We ran rVV10 on NaCl-type CHf and found that its density of states within about 0.2 eV of the Fermi level is 0.141 states/eV per atom, its Drude plasma energy (mean over directions) is 3.478 eV and its resistivity times mean free path, ρλ (mean over directions) is 28.07 10⁻¹⁶ Ω m². When epsilon-FeSi-type NiSi is calculated with BEEF-vdW, the density of states within about 0.2 eV of the Fermi level is 0.353 states/eV per atom. When InNTi₂ MAX phase is calculated with hybrid DFT (HSE06), the density of states within about 0.2 eV of the Fermi level is 0.385 states/eV per atom. We ran hybrid DFT (HSE06) on LaPt (P63/mmc) and found that its density of states within about 0.2 eV of the Fermi level is 0.471 states/eV per atom and its mean Fermi velocity is 6.251 10⁵ m/s. When RhRuSi₂Sr (I-4m2) is calculated with AM05, the density of states within about 0.2 eV of the Fermi level is 0.447 states/eV per atom. We ran LDA (VWN) on Mg₂Ti₃ (R-3m) (-0.8% biaxial strain parallel to (0001)) and found that its density of states within about 0.2 eV of the Fermi level is 1.569 states/eV per atom, its spin polarisation near the Fermi level is 2.14 % and its largest spin moment on one atom is 0.575 μB. When PtTa (P4/nmm) is calculated with mBEEF, the density of states within about 0.2 eV of the Fermi level is 0.451 states/eV per atom and the mean Fermi velocity is 5.443 10⁵ m/s. We ran DFT (LDA) on Ag₃CuIn₂ (Pm) and found that its density of states within about 0.2 eV of the Fermi level is 0.257 states/eV per atom. When ZnYGaSn (Pmmm) is calculated with DFT (LDA), the density of states within about 0.2 eV of the Fermi level is 0.448 states/eV per atom. When N₅NbTa₃V (P3m1) is calculated with hybrid DFT (HSE06), the density of states within about 0.2 eV of the Fermi level is 0.030 states/eV per atom. When ZrVSb (I4/mmm) is calculated with DFT (r2SCAN), the density of states within about 0.2 eV of the Fermi level is 0.567 states/eV per atom. When Mo₂TaW (P4/mmm) is calculated with DFT (LDA), the density of states within about 0.2 eV of the Fermi level is 0.454 states/eV per atom and the mean Fermi velocity is 7.489 10⁵ m/s.